At the PBE level, Na3As-type Na3P shows a calculated bandgap of 0.49 eV.
According to MACE-MPA-0 (machine-learned potential), CaTiO2Te (space group P4/mmm) has an enthalpy of formation of -1.96 eV atom⁻¹.